[r2SCAN+rVV10] polar o-HfO₂ with 12.5% of the cations replaced by La and 3.12% of the O sites left vacant as compensation, (001) growth plane, +2% biaxial strain, disorder represented by a single quasi-random Hf₂₈La₄O₆₂ supercell (remark: the polar phase is strongly distorted): density = 9.578 g/cm3, effective frequency of the polar lattice vibrations = 259 cm⁻¹
[HISS] N on O's site with added H near the interface of amorphous SiO2 on amorphous InGaZnO4, 1.3 Å into the amorphous SiO2 from interface 1 (remark: one site in one model; the passivant doesn't stay bonded at the defect; not checked against measurements): energy released on binding a free H atom, with the defect in charge state +1 both before and after = 4.73 eV, energy released on binding a free H atom, with the Fermi level at the valence-band maximum of amorphous InGaZnO₄ = 4.73 eV
[DD-RSH-CAM] ordered AlSb₀.₅As₀.₅ (#115), Sc on the Al site (Sc_Al), alloy with an ordered atomic arrangement: closest scandium–arsenic distance, charge state 0 = 2.62 Å, Δr(Sc) from the lattice site, q = 0 = 0.17 Å
[RPBE on rescaled r2SCAN geometries] W2N (I41/amd), free-standing 0.43 nm thick (100) film, 2 atomic layers (remark: this method missed its lab check on elements' work functions): work function = 4.12 eV
[HSE06 ΔSCF on r2SCAN+rVV10 geometries] hydroxylated wurtzite ZnO(0001), with 5.6 bridging OH per nm², F atom (bonded to Zn of the surface; accepting an H bond from O) of reacted NF3 (split into NO (with O from the slab, on O) and 3 × F (on Zn)), coverage 0.92 per nm² (remark: not checked against measurements; the slab has an unscreened polarization field; other products may be lower): chemical shift ΔEb of the fluorine 1s binding energy relative to fluorine bonded to nitrogen in NF₃ vapour = -8.06 eV
[r2SCAN+rVV10] polar orthorhombic (Pca21) HfO2 with Sn on 6.25% of the cation sites, (001) film at -2% biaxial strain, one quasi-random Hf30Sn2O64 cell, uniform polarization reversal with the polar and spacer layers swapping roles (remark: not checked against measurements): polarization switching barrier = 90.3 meV per formula unit, energy difference between the reversed and initial states at fixed dopant positions = 0.0 meV per formula unit, half the switched polarization along c = 59.3 μC/cm2
[LAK on r2SCAN geometries] amorphous gallium zinc oxide with an atomic Ga:Zn ratio of 2:1, Ga atom (bonded to 4 O; 3.70 Å from the defect) at an O vacancy with one H 2.3 Å away (charge -1; as H on metal; the missing O was bonded to 2 Ga and 1 Zn; the metals nearest to the vacant site are Zn at 1.2 Å, Ga at 1.7 Å, Ga at 2.5 Å, Ga at 3.0 Å and Ga at 3.1 Å) (remark: such values missed their lab check; a learned potential made the glass; metals trap two of the electrons; the sign means little, as η is near 1): ⁷¹Ga quadrupolar coupling constant C_Q = 17.8 MHz
[DFT-HSE06] argutite (germanium(IV) oxide), N–N defect pair (N_O–N_O), energetically preferred configuration in each charge state (remark: the supercell may bias an open shell's anisotropy; its two charges lie on unlike sites or axes; not checked against measurements): Fermi level above EV at which the stable charge state changes between 0 and -1, for a hydrostatic volume change of -1.5% = 2.169 eV, Fermi level above EV at which the stable charge state changes between 0 and -1, for a hydrostatic volume change of +1.5% = 2.135 eV, ε(0/-1) − E_VBM at -2% biaxial (001) strain = 2.198 eV, ε(0/-1) − E_VBM at +2% biaxial (001) strain = 2.093 eV, CTL (0/-1) from the valence band edge at -1% strain, [100] uniaxial loading, most favourable orientation = 2.166 eV, CTL (0/-1) from the valence band edge at +1% strain, [100] uniaxial loading, most favourable orientation = 2.152 eV
[DFT-PBEsol] Re diffusion along the coincidence interface of Mo(110) with Ti-terminated TiN(111), 14:13 surface unit cells, twist angle 0.8°, in-plane strain in TiN of 0.2% and -2.7% (remark: the same calculation in r2SCAN missed its lab check; an idealized interface): energy change on segregation from the lowest-energy site in bulk Mo (negative if energetically favourable) = -0.30 eV
[optB88-vdW//rev-vdW-DF2] reaction Al(CH3CH(CH2)CH3)(acac)* → Al(acac)* + CH3CH(CH2)CH3* on Al/Cu-terminated η2-CuAl(001) (axes b < c < a), acac: acetylacetonate (remark: this method puts whole depositions too far uphill): ΔE of reaction with adsorbates at infinite separation = 0.50 eV
[r2SCAN+rVV10] (001)-oriented polar orthorhombic Hf₀.₅Zr₀.₅O₂ (space group Pca2_1) between short-circuited titanium-terminated TiN(111) electrodes, 8 cation planes thick, ordered alloy, rock-salt TiN strained to fit the film, abrupt single-domain model, polarization counted from cubic fluorite, polarized from bottom to top, with one added O atom between cation planes 1 and 2 from the bottom, one per 79 Å², neutral cell, planes counted from the interface that the polarization points away from (remark: not checked against measurements; the film became distorted at an interface): defect-induced band-edge shift in cation plane 1 (referenced to EF) = 0.18 eV, defect-induced band-edge shift in cation plane 2 (referenced to EF) = 0.41 eV, defect-induced band-edge shift in cation plane 3 (referenced to EF) = 0.43 eV, defect-induced band-edge shift in cation plane 4 (referenced to EF) = 0.45 eV, defect-induced band-edge shift in cation plane 5 (referenced to EF) = 0.34 eV, defect-induced band-edge shift in cation plane 6 (referenced to EF) = 0.20 eV
[HSE06 on r2SCAN geometries] amorphous indium zinc oxide with an atomic In:Zn ratio of 5:1, O atom (bonded to 3 In at 2.06 to 2.12 Å), quenched, defect-free, sample ID 7 (remark: such values missed their lab check; a learned potential made the glass): nuclear quadrupole coupling constant C_Q of ¹⁷O = 5.61 MHz
[DFT-r2SCAN] BAs (F-43m) with Si on 1.56% of the As sites (5.7×10²⁰ cm⁻³), periodic array of neutral dopants, at the undoped r2SCAN lattice, no spin-orbit coupling (remark: the same calculation in HSE06 missed its lab check): computed dopant-induced band-gap change ΔEg between host-derived band edges = -0.038 eV
[LAK on r2SCAN geometries] amorphous mixed oxide of indium, gallium and zinc in the atomic proportions 1:2:1, O atom (bonded to 1 In, 2 Ga and 1 Zn; 2.94 Å from the defect) at an O vacancy (charge 0; the missing O was bonded to 1 In and 2 Ga; nearest metals Ga at 1.5 Å, Ga at 1.6 Å, In at 2.3 Å, Zn at 2.9 Å and Zn at 2.9 Å) (remark: such values missed their lab check; a learned potential made the glass): nuclear quadrupole coupling constant C_Q of ¹⁷O = 2.99 MHz
[DFT-r2SCAN] amorphous In-Ga oxide (In:Ga = 1:1), Ga atom (bonded to 4 O; 3.91 Å from the defect) at an O vacancy (charge 0; the missing O was bonded to 1 In and 2 Ga; nearest metals Ga at 1.4 Å, In at 1.9 Å, Ga at 2.2 Å, In at 3.6 Å and Ga at 3.7 Å) (remark: such values missed their lab check; a learned potential made the glass): ⁷¹Ga quadrupolar coupling constant C_Q = -10.3 MHz, ηQ = 0.48
[r2SCAN with half a core hole] amorphous indium gallium oxide with an atomic In:Ga ratio of 3:1, O atom (neighbours Ga at 1.98 Å (which has 4 O), In at 2.15 Å (5 O), In at 2.22 Å (5 O), In at 2.27 Å (5 O); 2.7 Å from the defect) at an O vacancy (charge 0; the missing O was bonded to 4 In; nearest metals In at 1.5 Å, In at 2.2 Å, In at 2.2 Å, In at 2.5 Å and In at 3.7 Å), broadening width 1 eV, energies corrected to reproduce the experimental peak in ZnO (remark: such values missed their lab check; a learned potential made the glass): O K-edge absorption onset at a cross section of 0.25 Mb = 531.09 eV, centre of gravity of the oxygen K-edge X-ray absorption spectrum over 528–548 eV = 538.32 eV, E_peak (O K-edge XAS, peak 1 of 2) = 533.4 eV, O K-edge absorption peak energy (2nd of 2 peaks) = 538.2 eV
[rev-vdW-DF2] α-cristobalite SiO2(101) with 4.9 single silanols per nm², band of the umbrella of CH3 bonded to C (2 modes per cell) at the reacting site after the step O-HfCl3* + iPrOH → O-HfCl2(OiPr)* + HCl (earlier: HfCl4 binds at O-H and loses Cl as HCl), 1.6 nm² cell (remark: not checked against measurements; the product may have lower forms): IR band intensity per simulation cell (electric field along the surface normal) = 6.2 km/mol
[r2SCAN-D4//ωB97X-D3(BJ)] vapor-phase conversion of SnH₃(CH₃) and AlH₃ into SnH₄ and AlH₂(CH₃) by exchange of ligands (remark: not checked against measurements): 298 K reaction enthalpy = -25.8 kJ/mol
[DFT-r2SCAN] gallium monoarsenide (GaAs), vacancy–S defect pair (Va_Ga–S_As), total magnetization (μB): 1 for q = -1, 0 for q = -2 (remark: such values missed their lab check): E_rel (q = -1, from the q = -2 geometry) = 0.09 eV, Huang–Rhys factor S for relaxation in charge state -1 from the geometry of charge state -2 = 6.6, effective vibrational energy ħΩ of the charge -1 state along the -1/-2 configuration coordinate = 12 meV, E_rel (q = -2, from the q = -1 geometry) = 0.12 eV, Huang–Rhys factor S for relaxation in charge state -2 from the geometry of charge state -1 = 8.1, effective vibrational energy ħΩ of the charge -2 state along the -1/-2 configuration coordinate = 13 meV
[r2SCAN on HSE06 geometries] disilicon dinitride oxide (Si₂N₂O) (#36), Al–Al defect pair (Al_Si–Al_Si), charge +1, spin 3/2, about C1 symmetry, nucleus: Si with 1 O at 1.61 Å and 3 N at 1.71 to 1.74 Å, 1.74 Å from the atom with the most spin, mean of 2 alike: net unpaired spin inside the atomic Voronoi polyhedron = -0.005 electrons
[PBEsol on HSE06 geometries] o-hafnium(IV) oxide (#29), vacancy–Ti defect pair (Va_O–Ti_Hf), charge +1, spin 1/2, on the O site with 4 Hf at a mean 2.18 Å, about C1 symmetry, nucleus: O with 3 Hf at 2.09 to 2.32 Å and 1 Ti at 2.23 Å, 2.23 Å from the atom with the most spin (remark: the electron may be partly the host's own): Fermi contact hyperfine coupling a_iso of ¹⁷O = -3.39 MHz, anisotropic ¹⁷O hyperfine coupling constant b (A∥ = a + 2b) = -2.28 MHz, CQ(¹⁷O) = 1.00 MHz, net unpaired spin inside the atomic Voronoi polyhedron = 0.029 electrons
[r2SCAN+rVV10] hydroxylated β-Ga2O3(010), with 5.8 terminal OH and 5.8 bridging OH per nm², reaction O-GaMe2* + H2O2 → O-GaMe(OMe)* + H2O (oxidant's insertion; following O-H* + GaMe3 → O-GaMe2* + CH4; the grafted Ga is bonded to one O and one OH of the surface), 1.37 nm² cell: length of the newly formed Ga-O bond in the product = 1.87 Å, length of the newly formed C-O bond in the product = 1.43 Å
[PBE0-D3(BJ)//ωB97X-D3(BJ)] reactant complex of the gas-phase ligand exchange Sc(acac)3 + BH3 → ScH(acac)2 + BH2OC(CH3)(CHC(CH3)(O)), singlet; acac: acetylacetonate (remark: not checked against measurements): enthalpy at 298 K with respect to the infinitely separated reactants = -75.4 kJ/mol
[HSE06 on r2SCAN geometries] amorphous mixed oxide of indium, gallium and zinc in the atomic proportions 3:2:1, O atom (bonded to 3 In; 3.67 Å from the defect) at an O vacancy (charge +2; the missing O was bonded to 4 In; nearest metals In at 2.4 Å, In at 2.4 Å, In at 2.6 Å, In at 2.7 Å and Ga at 3.3 Å) (remark: such values missed their lab check; a learned potential made the glass; includes a lasting rearrangement of the glass): nuclear quadrupole coupling constant C_Q of ¹⁷O = 5.60 MHz